First-principles data

GGA-PBE gives cubic Ag2O [Pn-3m] (+0.8% uniaxial strain along [110]) a minimum optical phonon frequency ω_min at the Γ point (imaginary modes negative) of 44.74 cm^-1.
HSE06 gives CdMnSSe [P3m1] (AFM stacking of FM (10-11) layers) a largest single-site spin moment (m_max) of 4.286 μB.
GGA-PBEsol gives ZnCdTe2 [I-42d] an energy relative to the P-4m2 phase of -8.75 meV per atom.
HSE06@PBE gives cubic perovskite CsPbF3 a theoretical E_gap of 3.98 eV.
PBE0@PBE gives a sheet of Bi3SbS6 a theoretical lowest direct bandgap of 2.336 eV.
HSE06@PBE predicts that LiNbSe3 (lithium niobium selenide) [R3c] has a theoretical lowest direct bandgap of 1.173 eV.
r²SCAN predicts that CdZnO2 [Cm] (+1.12% shear strain between [010] and [100]) has an average nearest-neighbour interatomic distance of 2.043 Å, a shortest Cd nearest-neighbour distance of 2.162 Å and a longest center-to-vertex distance in the Cd coordination polyhedron of 2.236 Å.
r²SCAN predicts that AuGaSeTe [P4/mmm] (remark: doubtful) has a N(E) within ~0.2 eV of EF of 0.610 states/eV per atom.
PBE+D3(BJ) predicts that trigonal Se [P3121] ([11-20] axis strained uniaxially by +2%) (remark: doubtful: it relaxed to a cell whose proportions differ from the given one's by over 8%) has a minimum optical phonon frequency ω_min at the Γ point (imaginary modes negative) of 123.6 cm^-1, a mean high-frequency relative permittivity of 20.30 and a polarization-averaged long-wavelength refractive index of 4.505. When unstrained Se (trigonal, P3121) is measured, the electronic permittivity is 12 (along c, far-infrared reflectivity) and the refractive index is 2.79 (single crystal, at 1060 nm, in the basal plane, 296 K).
HSE06@PBE predicts that monoclinic In2Ge2O7 ((010) biaxial strain, ε = +3.6%) has a theoretical lowest direct bandgap of 3.184 eV. As measured, unstrained In2Ge2O7 (C2/m) has a band gap of 4.43 eV.
WC predicts that ZrSi5C3Ge3 [Pm] has a theoretical E_gap of 0.00 eV.
r²SCAN predicts that Fe2Co2N (iron cobalt nitride) [P4/mmm] ((001) biaxial strain, ε = +0.8%) has a net magnetization of 1.77 Bohr magnetons per atom.